Simulation summary

1. moissanite-6H (SiC): PET-OMAD-S (machine-learned potential) energy per atom referenced to the R3m structure -0.33 meV per atom